Hg2ZrCl5 in I4/m by r2SCAN+D4, for the best-conducting or the mean polarisation => photon energy at which the interband ε2 reaches 1 for the best-conducting or the mean polarization 1.55 eV, first plasmon energy Ep (best-conducting or mean polarisation) 1.78 eV
ZrF3 in P63/mcm by r2SCAN, for the best-conducting or the mean polarisation => photon energy at which the interband ε2 reaches 1 for the best-conducting or the mean polarization 0.31 eV, first plasmon energy Ep (best-conducting or mean polarisation) 3.75 eV
Li2MgBi in Fm-3m by r2SCAN, for the best-conducting or the mean polarisation => photon energy at which the interband ε2 reaches 1 for the best-conducting or the mean polarization 1.30 eV, first plasmon energy Ep (best-conducting or mean polarisation) 1.36 eV
ThAuSi in P-6m2 by r2SCAN+rVV10, for the best-conducting or the mean polarisation => photon energy at which the interband ε2 reaches 1 for the best-conducting or the mean polarization 0.55 eV, first plasmon energy Ep (best-conducting or mean polarisation) 15.10 eV
CaCuI in P-3m1 by r2SCAN+rVV10, for the best-conducting or the mean polarisation => photon energy at which the interband ε2 reaches 1 for the best-conducting or the mean polarization 0.41 eV, first plasmon energy Ep (best-conducting or mean polarisation) 2.09 eV
D022 NbPd3 by r2SCAN, for the best-conducting or the mean polarisation => photon energy at which the interband ε2 reaches 1 for the best-conducting or the mean polarization 0.30 eV
Li2Mg4Hf9N14 in P-3m1 by r2SCAN+rVV10, for the best-conducting or the mean polarisation => photon energy at which the interband ε2 reaches 1 for the best-conducting or the mean polarization 1.13 eV
Sc2PbC in P63/mmc by r2SCAN+rVV10, for the best-conducting or the mean polarisation => photon energy at which the interband ε2 reaches 1 for the best-conducting or the mean polarization 0.34 eV, first plasmon energy Ep (best-conducting or mean polarisation) 13.73 eV
SrPdP in P-6m2 by r2SCAN, for the best-conducting or the mean polarisation => photon energy at which the interband ε2 reaches 1 for the best-conducting or the mean polarization 0.70 eV, first plasmon energy Ep (best-conducting or mean polarisation) 3.49 eV
LuHCl in R-3m by r2SCAN+rVV10, for the best-conducting or the mean polarisation => photon energy at which the interband ε2 reaches 1 for the best-conducting or the mean polarization 0.43 eV
1T-ZrTe2 in P-3m1 by r2SCAN+D4, for the best-conducting or the mean polarisation => photon energy at which the interband ε2 reaches 1 for the best-conducting or the mean polarization 0.65 eV
LuHBr in P4/nmm by r2SCAN+rVV10, for the best-conducting or the mean polarisation => photon energy at which the interband ε2 reaches 1 for the best-conducting or the mean polarization 1.13 eV, first plasmon energy Ep (best-conducting or mean polarisation) 1.05 eV
YHCl in R-3m by r2SCAN, for the best-conducting or the mean polarisation => photon energy at which the interband ε2 reaches 1 for the best-conducting or the mean polarization 0.35 eV
RuBr2F in Immm by r2SCAN+rVV10, for the best-conducting or the mean polarisation => photon energy at which the interband ε2 reaches 1 for the best-conducting or the mean polarization 2.27 eV, first plasmon energy Ep (best-conducting or mean polarisation) 1.22 eV
orthorhombic SrCuO2 by r2SCAN, for the best-conducting or the mean polarisation => photon energy at which the interband ε2 reaches 1 for the best-conducting or the mean polarization 3.35 eV, first plasmon energy Ep (best-conducting or mean polarisation) 2.81 eV
NbMoS4 in P-6m2 by r2SCAN, for the best-conducting or the mean polarisation => photon energy at which the interband ε2 reaches 1 for the best-conducting or the mean polarization 0.84 eV, first plasmon energy Ep (best-conducting or mean polarisation) 0.67 eV
Na2Ta3O6 in P6322 by r2SCAN+rVV10, for the best-conducting or the mean polarisation => photon energy at which the interband ε2 reaches 1 for the best-conducting or the mean polarization 0.64 eV, first plasmon energy Ep (best-conducting or mean polarisation) 1.06 eV
KMo3S3 in P63/m by r2SCAN, for the best-conducting or the mean polarisation => photon energy at which the interband ε2 reaches 1 for the best-conducting or the mean polarization 2.08 eV, first plasmon energy Ep (best-conducting or mean polarisation) 0.84 eV
CaMgSn in Pnma by r2SCAN, for the best-conducting or the mean polarisation => photon energy at which the interband ε2 reaches 1 for the best-conducting or the mean polarization 0.88 eV
WBeB in P-6m2 by r2SCAN, for the best-conducting or the mean polarisation => photon energy at which the interband ε2 reaches 1 for the best-conducting or the mean polarization 0.60 eV
K2Ag2Cl in P4/mmm by r2SCAN, for the best-conducting or the mean polarisation => photon energy at which the interband ε2 reaches 1 for the best-conducting or the mean polarization 4.05 eV, first plasmon energy Ep (best-conducting or mean polarisation) 3.41 eV
TlPm2I2 in R-3m, wavelength: 530, thickness: 10 by r2SCAN, for the best-conducting or the mean polarisation => photon energy at which the interband ε2 reaches 1 for the best-conducting or the mean polarization 0.51 eV
RbAuC4 in Pmma by r2SCAN+rVV10, for the best-conducting or the mean polarisation => photon energy at which the interband ε2 reaches 1 for the best-conducting or the mean polarization 0.74 eV, first plasmon energy Ep (best-conducting or mean polarisation) 0.82 eV
Na2MgP in P4/nmm by r2SCAN+rVV10, for the best-conducting or the mean polarisation => photon energy at which the interband ε2 reaches 1 for the best-conducting or the mean polarization 1.48 eV, first plasmon energy Ep (best-conducting or mean polarisation) 1.28 eV
PbZrCl2 in P-3m1 by r2SCAN+rVV10, for the best-conducting or the mean polarisation => photon energy at which the interband ε2 reaches 1 for the best-conducting or the mean polarization 0.73 eV, first plasmon energy Ep (best-conducting or mean polarisation) 5.36 eV
1H-CaAlSi by r2SCAN+rVV10, for the best-conducting or the mean polarisation => photon energy at which the interband ε2 reaches 1 for the best-conducting or the mean polarization 0.97 eV, first plasmon energy Ep (best-conducting or mean polarisation) 0.98 eV
Zr2BBr2 in P-3m1 by r2SCAN, for the best-conducting or the mean polarisation => photon energy at which the interband ε2 reaches 1 for the best-conducting or the mean polarization 0.99 eV, first plasmon energy Ep (best-conducting or mean polarisation) 19.43 eV
Hg4TaCl6 in C2/m by r2SCAN+rVV10, for the best-conducting or the mean polarisation => photon energy at which the interband ε2 reaches 1 for the best-conducting or the mean polarization 1.11 eV, first plasmon energy Ep (best-conducting or mean polarisation) 2.84 eV
Tl2Ta3S6 in R32 by r2SCAN+rVV10, for the best-conducting or the mean polarisation => photon energy at which the interband ε2 reaches 1 for the best-conducting or the mean polarization 0.57 eV, first plasmon energy Ep (best-conducting or mean polarisation) 20.28 eV
Cs2RbCl2 in R-3m by r2SCAN, for the best-conducting or the mean polarisation => photon energy at which the interband ε2 reaches 1 for the best-conducting or the mean polarization 6.66 eV, first plasmon energy Ep (best-conducting or mean polarisation) 1.31 eV
RbYI3 in P6322 by r2SCAN+rVV10, for the best-conducting or the mean polarisation => photon energy at which the interband ε2 reaches 1 for the best-conducting or the mean polarization 4.81 eV, first plasmon energy Ep (best-conducting or mean polarisation) 1.61 eV
TaNBr in Pmmn by r2SCAN+rVV10, for the best-conducting or the mean polarisation => photon energy at which the interband ε2 reaches 1 for the best-conducting or the mean polarization 0.43 eV, first plasmon energy Ep (best-conducting or mean polarisation) 2.82 eV